Relaxed structures from a DFT study of Be on Al's site next to Ti on Al's site in AlN (P63mc)

They can include metastable forms, forms that only their symmetry keeps from distorting, and reference structures, such as a clean host or a free molecule. Many lattices were held, and may come from another functional. Learned potentials proposed many of the starting structures, and made any amorphous part.

A supercell with the defect (34 Al, 1 Be, 36 N and 1 Ti atoms, charge +1, net moment 1 μB), relaxed in r2SCAN:
72
Lattice="-7.7678 -2.6908 -4.9789 7.7678 2.6908 -4.9789 4.6607 -8.0725 4.9789" pbc="T T T"
N 1.556 -0.897 -8.062
N -1.546 -0.892 -8.023
Al 0.022 -1.806 -7.497
N -1.553 -4.48 -5.57
N 1.558 -4.493 -5.572
N 4.662 -4.486 -5.57
N -3.14 -1.811 -5.59
N 0.032 -1.814 -5.576
N 3.109 -1.801 -5.571
N 4.657 0.894 -5.317
Al 1.549 -6.283 -4.981
Al 4.663 -6.271 -4.98
Al -3.115 -3.619 -4.967
Al 0.012 -3.625 -4.968
Al 3.108 -3.597 -4.981
Al 4.665 -0.958 -4.974
Ti -1.558 -0.898 -5.009
Al 1.587 -0.888 -4.967
Al 6.257 1.819 -4.957
N -4.655 -6.261 -3.077
N -1.561 -6.262 -3.079
N 1.553 -6.277 -3.081
N 4.682 -6.28 -3.08
N 7.833 -6.317 -3.068
N 0.001 -3.59 -3.08
N 3.11 -3.591 -3.081
N 6.229 -3.601 -3.08
N -3.107 -3.511 -3.07
N -1.62 -0.934 -3.092
N 1.535 -0.901 -3.076
N 4.659 -0.91 -3.072
N 7.768 -0.9 -3.082
Be -3.151 -1.82 -2.889
Al -3.111 -7.169 -2.49
Al -0.007 -7.159 -2.489
Al 3.115 -7.15 -2.52
Al 6.25 -7.18 -2.495
Al -4.643 -4.454 -2.494
Al -1.572 -4.453 -2.492
Al 1.556 -4.483 -2.49
Al 4.668 -4.483 -2.492
Al 7.788 -4.514 -2.493
Al -0.019 -1.811 -2.485
Al 3.095 -1.804 -2.487
Al 6.225 -1.809 -2.49
Al 9.33 -1.787 -2.491
Al 4.644 0.889 -2.533
N -1.56 -9.868 -0.589
N 0.002 -7.177 -0.59
N 6.205 -7.177 -0.591
N 3.102 -7.136 -0.599
N -1.55 -4.491 -0.593
N 1.551 -4.475 -0.591
N 4.66 -4.477 -0.59
N 7.763 -4.48 -0.592
N 10.876 -4.49 -0.588
N -0.005 -1.79 -0.59
N 3.103 -1.796 -0.591
Al -0.032 -8.959 0.014
Al -1.554 -6.283 0
Al 4.677 -6.252 0.008
Al 1.525 -6.25 0.011
Al 7.718 -6.248 0.004
Al -0.005 -3.588 -0.002
Al 3.105 -3.587 0.005
Al 6.212 -3.581 0.001
Al 1.558 -0.897 -0.001
N 1.554 -6.273 1.899
N 4.646 -6.287 1.901
N 7.752 -6.272 1.906
Al 3.084 -7.178 2.495
Al 6.199 -7.18 2.495

A supercell with the defect (34 Al, 1 Be, 36 N and 1 Ti atoms, charge +1, net moment 1 μB), relaxed in HSE06:
72
Lattice="-7.7678 -2.6908 -4.9789 7.7678 2.6908 -4.9789 4.6607 -8.0725 4.9789" pbc="T T T"
N 1.556 -0.897 -8.061
N -1.546 -0.893 -8.023
Al 0.022 -1.806 -7.497
N -1.553 -4.48 -5.569
N 1.558 -4.493 -5.571
N 4.662 -4.486 -5.57
N -3.134 -1.808 -5.584
N 0.026 -1.811 -5.572
N 3.109 -1.8 -5.571
N 4.658 0.895 -5.311
Al 1.549 -6.282 -4.981
Al 4.663 -6.271 -4.98
Al -3.115 -3.62 -4.967
Al 0.011 -3.626 -4.969
Al 3.107 -3.597 -4.982
Al 4.665 -0.963 -4.97
Ti -1.557 -0.898 -5.008
Al 1.587 -0.888 -4.967
Al 6.262 1.822 -4.955
N -4.655 -6.26 -3.076
N -1.561 -6.262 -3.079
N 1.554 -6.278 -3.081
N 4.681 -6.28 -3.079
N 7.835 -6.318 -3.069
N 0.002 -3.59 -3.08
N 3.11 -3.591 -3.081
N 6.229 -3.602 -3.079
N -3.107 -3.509 -3.071
N -1.622 -0.934 -3.102
N 1.536 -0.901 -3.075
N 4.659 -0.91 -3.071
N 7.768 -0.9 -3.081
Be -3.149 -1.818 -2.909
Al -3.111 -7.169 -2.49
Al -0.008 -7.159 -2.488
Al 3.116 -7.151 -2.52
Al 6.252 -7.18 -2.497
Al -4.642 -4.453 -2.496
Al -1.572 -4.453 -2.494
Al 1.556 -4.483 -2.49
Al 4.668 -4.483 -2.493
Al 7.788 -4.515 -2.494
Al -0.019 -1.811 -2.488
Al 3.095 -1.804 -2.486
Al 6.224 -1.809 -2.489
Al 9.33 -1.786 -2.492
Al 4.644 0.889 -2.53
N -1.56 -9.869 -0.588
N 0.002 -7.177 -0.589
N 6.205 -7.177 -0.591
N 3.102 -7.143 -0.596
N -1.55 -4.491 -0.593
N 1.551 -4.476 -0.59
N 4.66 -4.477 -0.59
N 7.763 -4.48 -0.592
N 10.876 -4.49 -0.589
N -0.006 -1.79 -0.591
N 3.103 -1.796 -0.59
Al -0.033 -8.959 0.013
Al -1.554 -6.283 0
Al 1.525 -6.25 0.011
Al 4.676 -6.252 0.008
Al 7.714 -6.245 0.008
Al -0.005 -3.588 -0.002
Al 3.105 -3.587 0.005
Al 6.211 -3.581 0
Al 1.558 -0.897 -0.001
N 1.554 -6.273 1.899
N 4.646 -6.287 1.901
N 7.753 -6.272 1.907
Al 3.084 -7.178 2.492
Al 6.199 -7.179 2.496

A supercell with the defect (34 Al, 1 Be, 36 N and 1 Ti atoms, charge +1, net moment 1 μB), relaxed in PBEsol:
72
Lattice="-7.7678 -2.6908 -4.9789 7.7678 2.6908 -4.9789 4.6607 -8.0725 4.9789" pbc="T T T"
N 1.555 -0.897 -8.06
N -1.549 -0.894 -8.038
Al 0.016 -1.804 -7.5
N -1.556 -4.479 -5.569
N 1.558 -4.491 -5.571
N 4.662 -4.486 -5.569
N -3.133 -1.807 -5.596
N 0.018 -1.809 -5.572
N 3.104 -1.802 -5.57
N 4.656 0.893 -5.382
Al 1.55 -6.282 -4.981
Al 4.664 -6.273 -4.98
Al -3.113 -3.608 -4.958
Al 0.009 -3.624 -4.97
Al 3.108 -3.595 -4.981
Ti -1.564 -0.901 -4.992
Al 1.582 -0.888 -4.969
Al 4.664 -0.944 -4.992
Al 6.244 1.811 -4.979
N -4.655 -6.259 -3.077
N -1.561 -6.263 -3.078
N 1.554 -6.277 -3.08
N 4.682 -6.281 -3.079
N 7.837 -6.318 -3.053
N 0.002 -3.591 -3.08
N 3.111 -3.591 -3.08
N 6.229 -3.602 -3.079
N -3.106 -3.507 -3.054
N -1.626 -0.937 -3.081
N 1.534 -0.901 -3.076
N 4.658 -0.908 -3.079
N 7.768 -0.9 -3.08
Be -3.143 -1.815 -2.806
Al -3.111 -7.17 -2.49
Al -0.006 -7.161 -2.492
Al 3.115 -7.156 -2.522
Al 6.249 -7.181 -2.493
Al -4.645 -4.455 -2.492
Al -1.569 -4.456 -2.491
Al 1.557 -4.483 -2.49
Al 4.668 -4.485 -2.492
Al 7.787 -4.511 -2.491
Al -0.018 -1.811 -2.486
Al 3.095 -1.802 -2.489
Al 6.223 -1.808 -2.493
Al 9.33 -1.785 -2.492
Al 4.647 0.891 -2.542
N -1.554 -9.867 -0.588
N 0.003 -7.18 -0.589
N 6.203 -7.178 -0.591
N 3.101 -7.15 -0.596
N -1.548 -4.493 -0.592
N 1.553 -4.476 -0.59
N 4.659 -4.479 -0.59
N 7.762 -4.476 -0.592
N 10.877 -4.487 -0.588
N -0.002 -1.791 -0.59
N 3.106 -1.792 -0.59
Al -0.021 -8.962 0.022
Al -1.554 -6.284 -0.001
Al 1.526 -6.252 0.009
Al 4.676 -6.256 0.008
Al 7.73 -6.254 -0.015
Al -0.004 -3.589 -0.002
Al 3.107 -3.585 0.004
Al 6.211 -3.582 0
Al 1.557 -0.896 0
N 1.555 -6.271 1.899
N 4.646 -6.287 1.902
N 7.754 -6.273 1.898
Al 3.085 -7.178 2.494
Al 6.201 -7.18 2.493

A supercell with the defect (34 Al, 1 Be, 36 N and 1 Ti atoms, charge +1, net moment 1 μB), relaxed in RPBE:
72
Lattice="-7.7678 -2.6908 -4.9789 7.7678 2.6908 -4.9789 4.6607 -8.0725 4.9789" pbc="T T T"
N 1.555 -0.897 -8.06
N -1.55 -0.894 -8.036
Al 0.017 -1.804 -7.501
N -1.556 -4.478 -5.569
N 1.559 -4.492 -5.571
N 4.662 -4.486 -5.57
N -3.139 -1.81 -5.596
N 0.024 -1.812 -5.574
N 3.105 -1.802 -5.571
N 4.656 0.893 -5.38
Al 1.55 -6.281 -4.981
Al 4.664 -6.272 -4.98
Al -3.115 -3.611 -4.957
Al 0.01 -3.625 -4.971
Al 3.109 -3.596 -4.981
Ti -1.564 -0.901 -4.991
Al 1.584 -0.888 -4.969
Al 4.664 -0.948 -4.992
Al 6.247 1.813 -4.977
N -4.654 -6.259 -3.077
N -1.561 -6.263 -3.078
N 1.553 -6.277 -3.08
N 4.683 -6.28 -3.079
N 7.839 -6.319 -3.051
N 0.002 -3.59 -3.08
N 3.111 -3.591 -3.08
N 6.229 -3.602 -3.079
N -3.106 -3.504 -3.053
N -1.629 -0.939 -3.069
N 1.533 -0.901 -3.075
N 4.658 -0.908 -3.081
N 7.768 -0.901 -3.08
Be -3.144 -1.815 -2.816
Al -3.111 -7.171 -2.491
Al -0.007 -7.161 -2.492
Al 3.115 -7.154 -2.524
Al 6.249 -7.18 -2.494
Al -4.645 -4.454 -2.493
Al -1.57 -4.455 -2.492
Al 1.557 -4.483 -2.491
Al 4.669 -4.484 -2.493
Al 7.788 -4.511 -2.492
Al -0.018 -1.812 -2.484
Al 3.095 -1.802 -2.49
Al 6.222 -1.808 -2.493
Al 9.33 -1.785 -2.493
Al 4.645 0.89 -2.541
N -1.556 -9.867 -0.588
N 0.003 -7.181 -0.589
N 6.202 -7.179 -0.592
N 3.101 -7.143 -0.598
N -1.547 -4.493 -0.592
N 1.553 -4.475 -0.591
N 4.66 -4.478 -0.59
N 7.763 -4.476 -0.592
N 10.877 -4.487 -0.586
N -0.002 -1.791 -0.589
N 3.106 -1.793 -0.59
Al -0.024 -8.963 0.023
Al -1.553 -6.284 -0.001
Al 1.526 -6.251 0.009
Al 4.677 -6.254 0.007
Al 7.727 -6.252 -0.015
Al -0.003 -3.589 -0.002
Al 3.107 -3.585 0.004
Al 6.211 -3.581 0
Al 1.558 -0.896 -0.001
N 1.555 -6.272 1.899
N 4.645 -6.288 1.902
N 7.753 -6.273 1.897
Al 3.084 -7.178 2.497
Al 6.201 -7.18 2.492
